ωB97M-V//ωB97X-D3(BJ) gives the gas-phase ion-pair formation e⁻ + TaCl4(OPh) → TaCl3(OPh)⁺ + Cl⁻ + e⁻ (remark: not checked against measurements) a thermochemical reaction threshold ΔE(0 K) of 6.73 eV.

r²SCAN+rVV10 gives a bilayer of H-WSTe (S-W-Te from the bottom) on WSe2 midway between AbA BcB and AbA CaC stacking (sites lettered from the bottom, anions in capitals, strained to a common lattice) (remark: not checked against measurements) a relative stacking energy (AbA BcB set to zero) of 18.98 meV per unit cell, an interlayer separation measured between the facing planes of atoms of 3.255 Å and an electrostatic potential difference (vacuum above minus vacuum below) of 1407.6 mV.

ωB97M-V/SMD//B3LYP-D4 predicts that the cleavage of the Ti–O bond by H2O2 (O–O bond retained) in water for the Ti(OH)3-OTi(OH)3 cluster model of TiO2 (3 added explicit waters, c(etchant) = 1 mol/L, via initial addition of the new group to the metal) (remark: this method missed its lab check; includes the metal's uptake of water; the metal may hold too few waters; forms with a further bridge, which can be much lower, were left out) has an electronic energy of the third intermediate relative to the separated reactants (with the bond whole and a new group other than water on the metal) of -112.5 kJ/mol, an electronic energy of the fourth saddle point (hydrogen transfer) measured from the separated-reactant limit of -40.4 kJ mol⁻¹, an electronic energy of the fourth intermediate relative to the separated reactants (with the bond whole and a new group other than water on the metal) of -104.4 kJ/mol, an electronic energy of the fifth transition state (Ti–O bond breaking) relative to the isolated reactants of -67.0 kJ mol⁻¹ and an E_elec(PC) rel. to isolated reactants of -84.8 kJ mol⁻¹.

detailed balance with unit sticking on rev-vdW-DF2 predicts that HCHO/CoSi2(110) with mixed Co/Si termination (remark: this method missed its lab check on binding energies) has a log10 of the thermal desorption rate constant k_des in s⁻¹ at 200 °C of -2.6, a log10 of the thermal desorption rate constant k_des in s⁻¹ at 300 °C of 0.8 and a log10 of the thermal desorption rate constant k_des in s⁻¹ at 400 °C of 3.2.

PBEsol on HSE06 geometries predicts that an O self-interstitial in sapphire (Al2O3) (+2 charge state, S = 1, near-C1 symmetry) (remark: a lower, rearranged state exists; the ground state is unsure) has a total aluminum spin population of 0.02 electrons and a total oxygen spin population of 1.98 electrons.

HISS + one-dimensional multiphonon theory with HSE06 coupling predicts that a defect pair of H at an interstitial site and the O vacancy in beta-Ga2O3 (on O bonded to 3 Ga at 1.91 Å on average, magnetization 1 μB per cell at charge +2 and 0 μB per cell at charge +1, not the lowest-energy form at charge +1) (remark: one charge is never the lowest (negative U); the pair isn't bound at some charges; near or past the s-wave limit, so it only shows fast capture; such values missed their lab check badly, and real capture can be far faster) has a direct nonradiative multiphonon electron capture cross section at T = 300 K, initial charge state +2 of 4.3e-15 cm².

HSE06 at r²SCAN's lattice gives an O self-interstitial in quartz (SiO2) [P3_221] (C1 geometry, q = 0) a bond length r(O–O) in the defect center of 1.441 Å.

r²SCAN predicts that a defect pair of a substitutional N impurity at the S site and a substitutional Cl impurity at the S site in 2H-WS2 (2H polytype, at the measured lattice, charge 0, atom: Cl with 3 W at 2.52 Å, 1 N at 2.77 Å and 6 S at 3.16 to 3.17 Å, part of the defect) has a QTAIM atomic charge of Cl in the ground state of -0.51 e.

RPBE//rev-vdW-DF2 predicts that CH3CH(CH2)CH3 adsorbed on (111)-oriented, Al/Sc-terminated Al3Sc after predeposition of 13.8 Al atoms per nm² (cell cross-section 1.16 nm^2) (remark: the same calculation in rev-vdW-DF2 missed its lab check on clean surfaces) has an energy of formation from CH4(g) and H2(g) of 3.34 eV and a coverage-induced change in adsorption energy from the clean surface (positive if weaker) of -0.04 eV.

transition-state theory on ωB97M-V//r²SCAN+rVV10 gives methoxo(methyl)bis(methylcyclopentadienyl)hafnium adsorbed on hydroxylated ZrO2(-111) in the monoclinic phase, with 4.5 bridging OH/nm² (simulation cell cross-section 1.33 nm²) (remark: not checked against measurements; includes a rearrangement of the surface) an Arrhenius desorption activation energy of the intact molecule at 250 °C of 1.72 eV, a log10 k_des (k_des in s⁻¹) for desorption of the intact molecule at 150 °C of 1.1, a log10 k_des (k_des in s⁻¹) for desorption of the intact molecule at 250 °C of 5.0, a log10 k_des (k_des in s⁻¹) for desorption of the intact molecule at 350 °C of 7.7 and a log10 k_des (k_des in s⁻¹) for desorption of the intact molecule at 450 °C of 9.6.

LAK on r²SCAN geometries predicts that an In atom (neighbours O at 2.12, 2.12, 2.16, 2.16, 2.18 and 2.57 Å; nearest metal Ga at 2.86 Å; 4.51 Å from the defect) at an O vacancy (charge +1; the missing O was bonded to 1 In, 1 Ga and 2 Zn; nearest metals Ga at 1.9 Å, Zn at 2.0 Å, Zn at 2.3 Å, In at 2.5 Å and Zn at 3.0 Å) in amorphous InGaZnO4 (cooled at 3 K/ps) (remark: not checked against measurements; a learned potential made the glass; the isotropic part lacks core polarization; this form is never the stable one in HSE06) has a ¹¹⁵In isotropic hyperfine coupling constant of 74.2 MHz, a ¹¹⁵In A-tensor principal value (smallest by absolute value) of 72.7 MHz, a middle eigenvalue of the In-115 hyperfine matrix (ordered by magnitude) of 73.1 MHz and an A_max(¹¹⁵In) (hyperfine principal value of largest magnitude) of 76.9 MHz.

r²SCAN-D4/SMD//B3LYP-D4 gives the aqueous cleavage of the Al-O bond of [AlF2(H2O)3-OH2]⁺ by water (3 further explicit waters, in pure water, water exchange) (remark: this method missed its lab check) a reactant-complex free energy at 25 °C, referenced to the free reactants of -13.7 kJ mol⁻¹, a Gibbs free energy of activation for Al–O bond cleavage at 25 °C relative to the separated reactants of 20.0 kJ mol⁻¹ and a ΔG(separated reactants → product complex) at 25 °C of -12.0 kJ mol⁻¹.

RPBE + dilute-defect thermodynamics predicts that the Al vacancy in tetragonal Al3Ti [I4/mmm] (Wyckoff multiplicity 2, site symmetry 4/mmm, D0_22 structure) (remark: the same calculation in r2SCAN missed its lab check on diffusion in compounds) has an effective defect formation energy E_f,eff from the local Arrhenius slope of concentration at 300 °C, stoichiometric compound of 2.11 eV, an effective formation energy at 300 °C with 0.2 at.% excess Al of 2.42 eV and an effective formation energy at 300 °C with 0.2 at.% excess Ti of 1.81 eV.

r²SCAN predicts that Ti-substituted ZrO2 (monoclinic, P21/c) with a Ti cation fraction of 12.5% (in-plane cell vectors of the polar phase's (001) plane scaled by -2% biaxial strain, own orientation of lowest energy, one special quasi-random Zr28Ti4O64 cell) (remark: not checked against measurements) has a mean static relative permittivity at constant strain of 21.8, a strain-clamped static relative permittivity normal to the film, longest cell axis out of plane and unique twofold axis in plane of 17.5, a one third of the trace of the optical dielectric tensor of 5.12, a smallest principal component of the clamped static dielectric tensor of 16.9, a median principal value of the static relative permittivity tensor, constant strain of 23.9 and a maximum principal static dielectric constant, strain-clamped of 24.7.

PBE0-D3(BJ)//ωB97X-D3(BJ) gives the gas-phase dissociative ionization e⁻ + BF3(NH3) → BF2(NH3) + F⁺ + 2 e⁻ (remark: not checked against measurements) a thermochemical reaction threshold ΔE(0 K) of 24.57 eV.

ωB97M-V//ωB97X-D3(BJ) gives the gas-phase dissociative ionization e⁻ + TiCl2(NH3) → TiCl2 + NH3⁺ + 2 e⁻ (remark: not checked against measurements) a thermochemical reaction threshold ΔE(0 K) of 11.38 eV.

rev-vdW-DF2 gives the reaction Ir(MeCp)(chd)* → Ir(MeCp)* + chd* on Ir(111) (chd: 1,3-cyclohexadiene) (remark: this method missed its lab check; the path may rise further; only an estimate, as no saddle converged) a forward barrier Ea,fwd, referenced to the adsorbed reactant of 1.40 eV and an ETS relative to the gas-phase reactant of 0.23 eV.

rev-vdW-DF2 gives the reaction CH3C(O)CC(CH3)O* → CH3CCC(CH3)O* + O* on Al/Rh-terminated RhAl(110) (remark: not checked against measurements) a reaction energy E_rxn, non-interacting separate adsorbates of -0.23 eV.

r²SCAN gives a regular Si-Si bond with added 2 H near the interface of SiO2 on Si(001) (0.2 angstroms inside the SiO2 (amorphous) from interface 2) (remark: one site in one model; not checked against measurements) a defect passivation energy with chemical potentials set by H2 molecules (Fermi energy at Si midgap, negative if exothermic) of 0.40 eV.

HSE06 on r²SCAN geometries predicts that a Ga atom (bonded to 4 O; 2.73 Å from the defect) at an O vacancy (charge +2; the missing O was bonded to 2 In and 1 Zn; nearest metals In at 2.5 Å, In at 2.5 Å, Zn at 2.6 Å, Ga at 2.7 Å and Ga at 3.4 Å) in amorphous multicomponent oxide with In, Ga and Zn cations in a mole ratio of 2:1:1 (remark: such values missed their lab check; a learned potential made the glass) has a ⁷¹Ga NMR quadrupolar coupling parameter C_Q of 22.4 MHz.

r²SCAN gives Ca_In at the (110) APB in cubic InP [F-43m] (laterally displaced from the ideal structure, net charge -1 e (e > 0)) (remark: not checked against measurements; the reference site may not be converged) an E_seg at the site nearest the fault plane, negative for binding of 0.758 eV and an E_seg at the most stable site near the fault, negative for binding of -0.181 eV.

rev-vdW-DF2//r²SCAN+rVV10 predicts that the reaction Ru(tmm)(CO)3 → Ru(tmm)(CO)2* + CO (Ru(tmm)(CO)3 = tricarbonyl(trimethylenemethane)ruthenium) at a full inhibitor layer of acetic acid (bound by AcOH + OH* → C2H3O2* + H2O; 3.9 per nm²) on amorphous Ta2O5 film surface with an areal OH density of 4.7/nm² (simulation cell cross-section 1.27 nm²) (remark: not checked against measurements; one patch of a glass that a learned potential made; the reference layer relaxed to a lower form; the separated products may be too high; the slab has a lower form) has a reaction energy from the separated reactants to the separated products of 0.84 eV.

LAK ΔSCF on r²SCAN geometries gives a Ga atom (with a share of the trapped electrons; neighbours O at 1.91, 1.91 and 1.92 Å; nearest metal Ga at 2.48 Å; 2.0 Å from the defect) at an O vacancy holding one H (charge -1; as H on metal; the missing O was bonded to 3 Ga; nearest metals Ga at 1.3 Å, Ga at 2.0 Å, Ga at 2.4 Å, Ga at 3.0 Å and Ga at 3.5 Å) in amorphous GaZnO_x (Ga/Zn = 5/1) (remark: not checked against measurements; a learned potential made the glass; metals trap two of the electrons, and in HSE06 such forms are almost never as stable as charge +1; without the cell's charged background, about 0.2 eV higher per unit of positive charge) a Ga 2p XPS binding energy shift vs. the mean over Ga atoms in the defect-free film of -0.69 eV.

r²SCAN+rVV10 gives one CH4 molecule in amorphous SiOC (9 at.% C, no H, modeled as Si42C10O64) (bottleneck geometry for a single cell: centre to nearest atom of the empty glass 2.7 Å, ring composition 12 Si, 1 C and 11 O, shortest guest–glass separation H···O 2.16 Å) (remark: the glass is a bond-switching model) a distance covered in the barrier-crossing hop of 6.6 Å, a maximum net displacement of a glass atom in the jump over the barrier of 0.0 Å, a saddle-point energy of that single hop relative to its higher-energy endpoint (lower-precision settings) of 0.31 eV and a single-hop migration barrier from the deeper site (coarser settings) of 0.34 eV.